We ran r2SCAN (VASP) on copper interstitial at an intrinsic-type stacking fault with (111) fault plane in cubic indium monoantimonide (InSb) (F-43m) (q = +1) (remark: not checked against measurements; a relaxation didn't converge; uncertain by about 0.005 eV from the potential step across the fault) and found that its minimum segregation energy over sites in the planar fault, for the side of the polar fault on which the defect has the lower energy, negative if bound to the fault is -0.057 eV.
We ran DFT-r2SCAN on an interstitial F atom in monoclinic yttrium aluminum nitride (YAl<sub>3</sub>N<sub>4</sub>) (Cm) (ordered alloy) (remark: the guest may have taken a host atom's site; this charge state isn't settled) and found that its Q<sub>Bader</sub>(F), q = +3 is -0.92 e.